When BiIn4Te3 in I4/mmm is calculated with r2SCAN+rVV10, for the best-conducting or the mean polarisation (remark: above a zero of ε1 at 1.38 eV that is too damped to count), the energy of the first plasmon for the polarisation of highest conductivity or averaged over polarisations is 14.02 eV.

When the (130) surface of Sc6SbSe4 in Cmcm is calculated with PBEsol, the specific surface energy is 0.69 J/m^2.